Simulation summary

Q: What does r2SCAN+rVV10 give for Sn4O9P2 [I-42m] (remark: the crystal is unstable)?
A: The energy required to liberate one O2 molecule is 2.32 eV per molecule.

Task: estimate the hybrid DFT (HSE06) result for BaTeO3 (barium tellurite) [P2_1/m].
Answer: energy required to liberate one O2 molecule 3.75 eV per molecule and first-step weight loss due to O2 release 15.3 %

Q: What does DFT (r2SCAN) give for RuNaRbO4 [Pnna] (remark: the crystal is unstable)?
A: The energy required to liberate one O2 molecule is 1.23 eV per molecule.

Task: estimate the r2SCAN+U result for KCoC2O6 [R-3].
Answer: energy required to liberate one O2 molecule 0.24 eV per molecule and first-step weight loss due to O2 release 3.7 %

Q: What does r2SCAN+U give for Ac2FeAlO6 [R32] (remark: the crystal is unstable)?
A: The energy required to liberate one O2 molecule is 6.58 eV per molecule.

Q: What does DFT (r2SCAN) give for Ir2YBa4LiO12 [R-3m]?
A: The energy required to liberate one O2 molecule is 3.75 eV per molecule and the first-step weight loss due to O2 release is 2.4 %.

Q: What does r2SCAN+rVV10 give for CaBiO(PO4) [P21/c] (remark: the crystal is unstable)?
A: The energy required to liberate one O2 molecule is 3.54 eV per molecule.

Task: estimate the r2SCAN+U result for sarcopside-type nickel orthophosphate.
Answer: energy required to liberate one O2 molecule 5.73 eV per molecule and first-step weight loss due to O2 release 4.4 %